DFT results

* SbGa₃Se₄Te₂ (No. 8): PBEsol mean electron effective mass 0.46 electron masses